Simulation summary

MACE-MPA-0 (machine-learned potential) predicts that PrRbSe₂ (space group R3̄m, rhombohedral) ((101̄0) in-plane biaxial strain of +1.6%) has a strain-induced change in total energy of 3.585 meV/atom and a ⟨σ∥⟩ (tension positive) of 1.034 GPa.
DFT-PBEsol gives InNiY (space group P6̄2m, hexagonal) ((101̄0) in-plane biaxial strain of +2%) (remark: doubtful) a strain-induced change in total energy of 5.968 meV/atom.